First-principles data

r2SCAN on r2SCAN+rVV10 geometries predicts that a surface O atom (bonded to H and Si, and to In of the adsorbate; 0.1 Å above the adsorbate-free surface's top heavy atom) beside the adsorbed product of the step O-InMe2* → O-In(CH2)* + CH4 (earlier: InMe3 binds at O-H and loses Me as CH4) on (101) face of alpha-cristobalite SiO2 carrying 4.9 hydroxyls per square nanometre as single silanols (coverage = 0.61/nm2) (remark: the product may have lower forms) has a ground-state q_Bader(O) of -1.48 e and a final-state Bader charge of O, including the core-hole charge of -0.88 e.
r2SCAN on r2SCAN+rVV10 geometries predicts that an O atom (bonded to H and O, and to Hf of the surface) of intact adsorbed H2O2 on aminated m-HfO2(001) (3.8 μ-NH2 nm⁻², 3.8 μ-OH nm⁻²) (coverage = 0.95/nm2) (remark: the surface is metastable, as it has a lower form; less sure, as electrons probably drifted into a level that the hole pulls down) has a final-state Bader charge of O, including the core-hole charge of -0.66 e and a ΔN_Bader of the adsorbate (core-hole state minus ground state, overestimates charge transfer) of 0.39.